Simulation summary

compound	symmetry	functional	mean electron mass within the layers in r2SCAN [mₑ]
GaTeI	No. 58	derived from a calculation of effective masses (r2SCAN on HSE06+D3's structure, without spin-orbit coupling)	0.33
HgZnI4	No. 115	r²SCAN	0.29
GaSeI	No. 31	derived from a calculation of effective masses (r2SCAN on HSE06+D3's structure, without spin-orbit coupling)	0.24
WS2	P63/mmc	derived from a calculation of effective masses (r2SCAN on HSE06+D3's structure, without spin-orbit coupling)	0.51
Zn2P2Se6	C2/m	derived from a calculation of effective masses (r2SCAN on HSE06+D3's structure, without spin-orbit coupling)	0.22
Sn2P2Se6	R-3	derived from a calculation of effective masses (r2SCAN on HSE06+D3's structure, without spin-orbit coupling)	0.25
In3AsSe3	No. 156	derived from a calculation of effective masses (r2SCAN on HSE06+D3's structure, without spin-orbit coupling)	0.10
zirconium diselenide	No. 164	derived from a calculation of effective masses (r2SCAN on HSE06+D3's structure, without spin-orbit coupling)	0.38
indium oxyiodide	No. 29	r²SCAN	0.30
GaSeBr	No. 58	derived from a calculation of effective masses (r2SCAN on HSE06+D3's structure, without spin-orbit coupling)	0.25
Hg3ZrS2Cl6	No. 14	derived from a calculation of effective masses (r2SCAN on HSE06+D3's structure, without spin-orbit coupling)	1.23
indium selenide chloride	No. 160	derived from a calculation of effective masses (r2SCAN on HSE06+D3's structure, without spin-orbit coupling)	0.44
Cd5Zr2S4Cl10	P-3m1	derived from a calculation of effective masses (r2SCAN on HSE06+D3's structure, without spin-orbit coupling)	0.64
Cd2SBr2	No. 166	derived from a calculation of effective masses (r2SCAN on HSE06+D3's structure, without spin-orbit coupling)	0.32
Cu3Ga7S12	No. 81	derived from a calculation of effective masses (r2SCAN on HSE06+D3's structure, without spin-orbit coupling)	0.25